1. Cu (Fm-3m, No. 225), cleavage along a (111) plane doped with Ru at Cu sites, 9.04 Ru per nm² or 1 per 2 primitive cells of the plane, neutral cell, cut between atomic planes 2.06 Å apart: r²SCAN (remark: not checked against measurements) change in the work of rigid separation from the pure host value, per ruthenium atom 0.23 eV, theoretical cohesive strength for rigid-block separation 25.2 GPa, relative change in maximum cleavage stress compared with the pristine crystal 13.2 %